Computed values

We ran r²SCAN+rVV10 on a gain peak (mostly the P-H stretch of PH2 bonded to Si) in the infrared difference spectrum (after less before, reacting groups only, field normal to the surface, 20 cm-1 line width) of the step PH3(g) → PH2* + H* (at the two atoms of one dimer (bare Si and bare C)) on bare silicon (001) surface with a 2×1 reconstruction (2.4 nm² surface cell) (remark: not checked against measurements; this method's intensities are noisy on Si and Ge, and weak ones by twofold or more; the product may have lower forms) and found that its height-matched single-line IR intensity gained per simulation cell is 2.4 km/mol.